Task: estimate the DFT-PBEsol result for ordered In0.5Al0.5N (space group #160) (-1.6% (0001) biaxial strain).
Answer: hole conductivity effective mass (directional harmonic mean) 0.337 m_0, strain-induced change in total energy 7.300 meV atom⁻¹ and mean in-plane stress σ∥ (positive = tensile) -5.641 GPa